r2SCAN+D3(BJ) gives C6H4ClN3 (P-1) (at 0.5 GPa) (remark: doubtful) a me* of 3.51 m0. LDA predicts that NaAlTe2 (P-3m1) has a computed band gap of 0.6 eV.